compound  space group  functional  V/N [Å³ per atom]
BaThAu4  P6/mmm  r²SCAN+rVV10  25.6